Simulation summary

We ran DFT-r2SCAN on the P_{C}–As_{Si} pair in 4H-silicon carbide (space group P6₃mc) (on the hexagonal site of C and the quasi-cubic site of Si, net spin 0 μB at charge +2 and 1 μB at charge +1, in a metastable form at charge +2) (remark: the same atoms are lower as another defect; one charge is never the lowest (negative U); the pair isn't bound at some charges; from an extrapolated curve; such values missed their lab check) and found that its energy released on relaxing charge state +1 from the equilibrium geometry of charge state +2 to its own is 0.49 eV and its Huang–Rhys factor in charge state +1, starting from the geometry of charge state +2 is 15. When Na on In's site in zinc-blende InP (space group F-43m) (charge -1, spin 1/2, about C3v symmetry, nucleus: In with 4 P at 2.55 to 2.56 Å, 4.52 Å from the atom with the most spin, mean of 3 alike) is calculated with r2SCAN on HSE06 geometries, the spin density integrated over the atom's Voronoi cell is -0.002 electrons. When the gas-phase reaction LaCp2(CF3) → LaCp2 + CF3 is calculated with a collision-limit estimate on PBE0-D3(BJ) (remark: not checked against measurements), the maximum possible log10 k∞ at 200 °C, k∞ in s⁻¹ is -15.2, the maximum possible log10 k∞ at 300 °C, k∞ in s⁻¹ is -9.2 and the maximum possible log10 k∞ at 400 °C, k∞ in s⁻¹ is -5.0. When Sc-doped rocksalt Zn₀.₆₇Mg₀.₃₃O with Sc on 4.17% of cation sites and charge-compensating cation vacancies on 2.08% (stress-free, one quasi-random Zn29Mg16Sc2O48 cell) is calculated with HSE06 on r2SCAN+rVV10 geometries (remark: not checked against measurements), the valence-band-edge shift from the wurtzite phase, referenced to the anions is 0.09 eV and the conduction band minimum relative to that of the wurtzite phase, anion-aligned is 0.62 eV. When an added fluorine atom in amorphous Cu₅₀Ta₅₀ (in one cell, at the most stable site, with nearby atoms Ta 2.14, Ta 2.15, Ta 2.23, Ta 2.26 Å away, without zero-point energy) is calculated with PBEsol on rescaled r2SCAN geometries (remark: not checked against measurements; a learned potential made the glass), the lowest site solution energy per atom referenced to gaseous F₂ is -2.32 eV. When the band of the bend of OH bonded to Hf and Si (mixed with the Si-O stretch of OH bonded to Si; bend of OH bonded to Si; the higher in wavenumber of 2 such; 2 modes per cell) at the reacting site before the step Hf-O-H* + ZnEt2 → Hf-O-ZnEt* + C2H6 (earlier: HfCl4 binds at O-H and loses Cl as HCl, then H2O replaces the grafted group's Cl with OH, releasing HCl (three times)) on (101) surface of α-cristobalite SiO₂ with 4.9 Q³ silanols/nm² (1.6 nm² cell) is calculated with DFT-PBEsol (remark: not checked against measurements; rough, from few k-points), the in-plane IR intensity per cell (x + y) is 430 km/mol. We ran ωB97M-V//ωB97X-D3(BJ) on gaseous Rh(OH)Cl2 (remark: a ground state's spin is unsure) and found that its ground-state spin multiplicity (2S+1) is 1. We ran r2SCAN+rVV10 on the etch step (*N)2Si(OH)2 + H2O(g) + H2O(g) → (*N)Si(OH)3 + *NH + H2O(g) (H2O breaking the Si-N back bond, with a second H2O as the proton's relay; once the site has reacted with 1 H2O) on a-Si₃N₄ with 4.3 NH₂/nm² and 4.3 NH/nm² (at the Si that starts bonded to O at 1.65, O at 1.66, N at 1.74 and N at 1.74 Å, whose 1.74 Å bond breaks, 1.16 nm² cell) (remark: not checked against measurements; a better way to the gas may need less; its edge-sharing tetrahedra may be unusually reactive; one patch of a glass that a learned potential made; one site of one small amorphous model; the surface is metastable, as it has a lower form) and found that its desorption energy of the gas-phase product is 0.39 eV. When a surface O atom (bonded to H and Al, and to Si of the adsorbate; donating an H bond to O; level with the adsorbate-free surface's top heavy atom; one of 2 alike) beside intact adsorbed SiCl4 on (101̄0) surface of AlN with one OH group bound to each outermost aluminum atom and one hydrogen atom to each outermost nitrogen atom (coverage 1.08 per nm²) is calculated with r2SCAN ΔSCF on r2SCAN+rVV10 geometries (remark: its lab check passed, but had no case like this; the surface is metastable, as it has a lower form; at best metastable, as a reacted form is lower), the O 1s BE (vs. E_vac of the adsorbate-free surface, one-point calibration to experiment) is 537.65 eV. When Ar impurity at the bcc-Mo Σ11(332)[11̄0] STGB (one solute atom per 0.93 nm²) is calculated with DFT-r2SCAN (remark: this method missed its lab check), the ΔE_seg for the most stable segregation site, bulk Mo substitutional reference (negative = attractive) is -1.92 eV. When a freestanding (111)-oriented cubic Fm-3m HfO₂ thin film with a thickness of 5 cation layers (with 2 × (O replaced by 2 F) on each face per 44 Å² cell) is calculated with one-shot HSE06 on r2SCAN+rVV10 orbitals and geometries (remark: not checked against measurements), the total energy of the corresponding bulk phase relative to the bulk m-phase (P21/c) is 238.1 meV per cation. We ran DFT-PBEsol on Fe5 cluster adsorbed on clean RuO₂(110) (remark: the slab's magnetism may be an artefact; the same calculation in r2SCAN+rVV10 missed its lab check; reactions weren't searched for, so a lower one may exist) and found that its ΔE (surface-bond-breaking vs lowest-energy intact configuration) is -0.20 eV. We ran ωB97M-V/SMD//B3LYP-D4 on the fifth transition state in the aqueous cleavage of the Ge-N bond of GeF3-NH2 (a cluster model of the oxidised surface of a nitride of Ge) by F⁻ (3 further explicit waters, etchant at 1 mol/L, associative path; at this point: Ge-N breaks) and found that its bond order (Wiberg) of the Ge–N linkage to the departing fragment is 0.07, its IAO charge on the central Ge atom is 1.88 e and its leaving N atom charge (IAO) is -0.85 e. We ran LAK with a full core hole on r2SCAN geometries on an O atom (neighbours Ga at 1.89 Å (which has 4 O), Ga at 1.91 Å (5 O), Ga at 1.98 Å (5 O), Zn at 2.12 Å (4 O); 3.74 Å from the defect) at an O vacancy (charge +2; the missing O was bonded to 2 Ga and 1 Zn; nearest metals Zn at 2.2 Å, Ga at 2.9 Å, Ga at 3.4 Å, Ga at 3.4 Å and Zn at 3.4 Å) in amorphous ternary oxide containing gallium and zinc in a mole ratio of 2 to 1 (1 eV broadening, energy scale calibrated to ZnO's measured peak) (remark: not checked against measurements; a learned potential made the glass; includes a lasting rearrangement of the glass) and found that its O K-edge absorption cross section at the 1st of 4 peaks is 1.37 Mb, its O K-edge absorption cross section at the 2nd of 4 peaks is 0.74 Mb, its O K-edge XAS peak height (absolute cross section, 3rd of 4 peaks) is 0.62 Mb and its O K-edge XAS peak cross-section (peak 4 of 4) is 0.64 Mb. When an O atom (bonded to 1 In, 1 Ga and 2 Zn; 3.66 Å from the defect) at interstitial H (charge +1; as a hydroxyl; nearest metals In at 2.6 Å, In at 2.6 Å, In at 2.6 Å, Zn at 2.7 Å and Zn at 3.0 Å) in a-InGaZnO₄ obtained at a quenching rate of 3 K ps⁻¹ is calculated with DFT-r2SCAN (remark: not checked against measurements; a learned potential made the glass; without the cell's charged background, about 0.2 eV higher per unit of positive charge; with the core hole its sign may differ), the initial-state ΔBE(O 1s) vs. the O mean in the defect-free film is -0.06 eV and the ΔEB(O 1s, initial state) with respect to the same site in the defect-free cell is 0.06 eV. We ran PBEsol ΔSCF on HSE06 geometries on an O atom (bonded to 1 H at 0.98 Å, 1 Si at 1.68 Å and 1 Hf at 2.33 Å; bonded to the added H; 1.5 Å into the amorphous SiO2 from the interface) at an O vacancy with added 2 H (charge +4; 0.1 Å into the amorphous SiO2 from the interface) in a stack of HfO₂ (monoclinic, (001) orientation) on SiO₂ (amorphous) (remark: atoms' shifts narrowly missed their lab check; one small model of the interface; the passivant doesn't stay bonded at the defect) and found that its EB(O 1s, with defect) − EB(O 1s, same atom without defect) is 3.86 eV, its initial-state O 1s binding energy shift relative to the same atom in the defect-free structure is 3.19 eV and its final-state contribution to the O 1s core-level shift relative to the same atom without the defect is 0.67 eV.